DFT results

compound & space group & theory & density [g/cc] & decomposition energy ΔE$_d$ (compound minus competing phases) [meV per atom] & E$_{coh}$ [eV/atom] & density of states at the Fermi energy [per eV per atom] \\
\hline
LiYGe & P$\bar{6}$2m & r²SCAN & 4.56 & -88 & 4.01 & 0.04 \\
MgGe$_{64}$ & P$\bar{4}$3m & r2SCAN+rVV10 & 5.27 & 43 & 3.99 & 0.18 \\
Zr$_4$C$_3$ & C2/m & r²SCAN & 6.38 & 116 & 7.33 & 0.32 \\
LiRh$_{31}$ & Pm$\bar{3}$m & r²SCAN & 12.14 & 11 & 5.30 & 1.16 \\